DFT results

3C-SiC in F-43m, La on C's site | DD-RSH-CAM (remark: this charge state isn't settled) | minimum La–Si interatomic distance in charge state +5: 2.64 angstrom | Δr(La) from the lattice site, q = +5: 0.30 angstrom | minimum La–C interatomic distance in charge state +4: 2.63 angstrom | Δr(La) from the lattice site, q = +4: 0.55 angstrom | minimum La–Si interatomic distance in charge state +3: 2.53 angstrom | Δr(La) from the lattice site, q = +3: 0.92 angstrom